Calculated properties

compound	system	theory	remark	result
an O vacancy near the interface of SiO2 on Si0.5Ge0.5(001) strained to Si	2.0 Å into the amorphous SiO2 from interface 1, total charge 0, reaction: Si-Si + H2 → Si-H + H-Si	r2SCAN	one path at one site in one model; may include a change elsewhere in the stack; not checked against measurements	forward barrier 1.80 eV; reverse barrier 2.35 eV; reaction energy (final less initial state) -0.55 eV
Si₂=N• dangling bond at the interface of nitrided SiO2 with Si0.75Ge0.25(110) pseudomorphically strained to Si	0.3 Å into the amorphous SiO2 from interface 2, total charge 0, reaction: N-H + H′2 → N-H′ + HH′	r2SCAN	one path at one site in one model; the same calculation in HSE06 missed its lab check	forward barrier 3.23 eV; reverse barrier 3.23 eV; reaction energy (final less initial state) 0.00 eV
Si-O• defect near the SiO2/Si(001) interface in interface model 3	5.3 Å into the amorphous SiO2 from interface 1, total charge 0, reaction: O-H + H′2 → O-H′ + HH′	r²SCAN+rVV10	one path at one site in one model; the same calculation in HSE06 missed its lab check	forward barrier 2.74 eV
Si_2O≡Si• defect near the interface of the Al-doped HfO2/SiO2/Si(001) stack	0.4 Å into the Si from interface 4, the lower (001) face of Si against SiO2, total charge 0, reaction: Si• + H2 → Si-H + H	r2SCAN	one path at one site in one model; the released atom ends up bonded, not free; an end point may not be fully relaxed; more than one step, with one saddle converged; the path dips below its start; the reactants have a lower arrangement; the same calculation in HSE06 missed its lab check	forward barrier 0.76 eV
unbroken Zr-O bond near the interface of monoclinic ZrO2(001) on top of amorphous SiO2	0.3 Å into the monoclinic ZrO2 from interface 1, total charge 0, reaction: Zr-O + H2 → Zr-H + H-O	RPBE	one path at one site in one model; not checked against measurements	forward barrier 1.67 eV; reverse barrier 0.57 eV; reaction energy (final less initial state) 1.10 eV
a C dangling bond (backed by three Si) near the interface of SiO2 on the polar faces of 4H-SiC	0.8 Å into the 4H-SiC from interface 2, the C face, (000-1), of 4H-SiC against SiO2, total charge +1, reaction: among the atoms of C-H + H in a bond of the channel, a step that breaks C-H and Si-H and forms C-H and C-Si	HISS	one path at one site in one model; a more direct path may be much lower; the same calculation in HSE06 missed its lab check	forward barrier 1.02 eV
an N dangling bond (backed by three Ga) near the interface of HfO2 on GaN(0001)	1.2 Å into the GaN from interface 2, the N face, (000-1), of GaN against HfO2, total charge 0, reaction: N• + H2 → N-H + H	RPBE	one path at one site in one model; the released atom ends up bonded, not free; not checked against measurements	forward barrier 0.22 eV
near-interfacial V_O in an amorphous La2O3/SiO2 bilayer, both layers amorphous	5.9 Å into the amorphous SiO2 from interface 1, total charge +1, reaction: Si-H-Si → Si-Si + H on a nearby anion	r2SCAN	one path at one site in one model; not checked against measurements	forward barrier 2.38 eV
near-interface O vacancy at Al2O3 on cation-terminated In0.5Ga0.5As(001)	2.0 Å into the amorphous Al2O3 from interface 1, the upper cation-terminated (001) face of In0.5Ga0.5As against Al2O3, total charge +2, reaction: H in the O vacancy + H on a nearby anion → the vacancy + H2	HSE06	one path at one site in one model; not checked against measurements	forward barrier 1.59 eV; reverse barrier 0.95 eV; reaction energy (final less initial state) 0.65 eV
gallium dangling bond back-bonded to three nitrogen atoms near the interface of SiO2 on polar Al0.25Ga0.75N faces	0.6 Å into the Al0.25Ga0.75N from interface 1, the metal face, (0001), of Al0.25Ga0.75N against SiO2, total charge 0, reaction: among the atoms of Ga• + H2S, a step that breaks Ga-O and S-H and forms Al-S, Ga-O and O-H	r2SCAN	one path at one site in one model; a more direct path may be much lower; not checked against measurements	forward barrier 1.08 eV; reverse barrier 1.23 eV
O vacancy near the amorphous Al2O3/β-Ga2O3(-201) interface	3.3 Å into the β-Ga2O3 from interface 1, total charge +2, reaction: H in the O vacancy + H on a nearby anion → the vacancy + H2	HSE06	one path at one site in one model; not checked against measurements	forward barrier 1.68 eV; reverse barrier 0.98 eV; reaction energy (final less initial state) 0.71 eV
an As dangling bond (backed by two Ga and one Al) near the interface of Al2O3 on As-terminated GaAs(001)	1.0 Å into the GaAs from interface 2, the lower As-terminated (001) face of GaAs against Al2O3, total charge 0, reaction: As-H + H2O → As-OH + H2	HSE06	one path at one site in one model; more than one step, with one saddle converged; not checked against measurements	forward barrier 2.65 eV; reverse barrier 2.82 eV
near-interfacial V_O in an amorphous ZrO2/Al2O3 bilayer, both layers amorphous	0.6 Å into the amorphous ZrO2 from interface 1, total charge +2, reaction: H in the O vacancy + H on a nearby anion → the vacancy + H2	HSE06	one path at one site in one model; the reactants have a lower arrangement; not checked against measurements	forward barrier 0.09 eV
an O vacancy near the interface of amorphous SiO2 on monolayer MoS2	4.5 Å into the amorphous SiO2 from interface 1, total charge 0, reaction: Si-Si + a free H atom → Si• + H-Si, or a bridge of H	RPBE	one path at one site in one model; may include a change elsewhere in the stack; the start was held apart, and is no minimum; a doubtful saddle; no saddle lies above both ends; not checked against measurements	forward barrier 0.00 eV
N dangling bond (backed by two Ga and one Al) near the interface of Si3N4 on the polar faces of Al0.25Ga0.75N	0.8 Å into the Al0.25Ga0.75N from interface 2, the N face, (000-1), of Al0.25Ga0.75N against Si3N4, total charge 0, reaction: N-H + H′2 → N-H′ + HH′	r2SCAN	one path at one site in one model; more than one step, with one saddle converged; not checked against measurements	forward barrier 1.78 eV; reverse barrier 1.78 eV
an O dangling bond (backed by two Al) near the interface of amorphous Al2O3 on monolayer MoS2	1.2 Å into the amorphous Al2O3 from interface 1, total charge 0, reaction: O-H → bare O + H on a nearby anion	HISS	one path at one site in one model; not checked against measurements	forward barrier 0.17 eV
In dangling bond (backed by two As and two O) near the Al2O3/In-terminated InAs(001) interface	1.0 Å into the InAs from interface 1, the upper cation-terminated (001) face of InAs against Al2O3, total charge 0, reaction: In• + HF → In-F + H	HISS	one path at one site in one model; the released atom ends up bonded, not free; an end point may not be fully relaxed; may include a change elsewhere in the stack; the path dips below its start; the reactants have a lower arrangement; a carrier stays in the bands, so the reacting atoms have another charge; not checked against measurements	forward barrier 0.49 eV; reaction energy (final less initial state) 0.07 eV
a regular Hf-O bond near the interface of HfO2 on GaAs(110)	1.8 Å into the amorphous HfO2 from interface 1, the upper (110) face of GaAs against HfO2, total charge 0, reaction: Hf-O + H2 → Hf-H + H-O	HSE06	one path at one site in one model; the reactants have a lower arrangement; not checked against measurements	forward barrier 1.03 eV
N dangling bond bonded to three Ga, close to the interface of SiO2 on polar GaN faces	0.9 Å into the GaN from interface 2, the N face, (000-1), of GaN against SiO2, total charge 0, reaction: N-H + H′2 → N-H′ + HH′	HSE06	one path at one site in one model; an end point may not be fully relaxed; not checked against measurements	forward barrier 2.47 eV; reverse barrier 2.47 eV; reaction energy (final less initial state) 0.00 eV
regular Hf-O bond near the o-HfO2(100)/a-SiO2 interface	0.6 Å into the orthorhombic HfO2 from interface 1, total charge 0, reaction: Hf-O + H2 → Hf-H + H-O	HISS	one path at one site in one model; not checked against measurements	forward barrier 1.63 eV; reverse barrier 0.95 eV; reaction energy (final less initial state) 0.68 eV
a regular Si-N bond near the interface of Si4O5N2 on Si(001)	0.9 Å into the Si from interface 1, total charge 0, reaction: Si-N + H2 → Si-H + H-N	HISS	one path at one site in one model; not checked against measurements	forward barrier 1.64 eV; reverse barrier 2.52 eV; reaction energy (final less initial state) -0.87 eV
vacant O site near the junction of Al2O3 with the (001) surface of Si	6.7 Å into the amorphous Al2O3 from interface 1, the upper (001) face of Si against Al2O3, total charge +1, reaction: H in the O vacancy → the vacancy + H on a nearby anion	HSE06	one path at one site in one model; not checked against measurements	forward barrier 2.31 eV; reverse barrier 0.35 eV; reaction energy (final less initial state) 1.96 eV
regular Hf-O bond in the near-interface region of HfO2 on the In-terminated (001) surface of InP	3.0 Å into the amorphous HfO2 from interface 1, the upper cation-terminated (001) face of InP against HfO2, total charge 0, reaction: Hf-O + H2 → Hf-H + H-O	HISS	one path at one site in one model; the bonds that change differ from those named; may include a change elsewhere in the stack; not checked against measurements	forward barrier 0.59 eV; reverse barrier 0.75 eV; reaction energy (final less initial state) -0.16 eV
a Si dangling bond (backed by one Ge, one O and one Si) near the interface of HfO2/SiO2 on Si0.5Ge0.5(001) strained to Si	0.4 Å into the Si0.5Ge0.5 from interface 4, the lower (001) face of Si0.5Ge0.5 against SiO2, total charge 0, reaction: Si-H + H′2 → Si-H′ + HH′	r2SCAN	one path at one site in one model; the same calculation in HSE06 missed its lab check	forward barrier 2.32 eV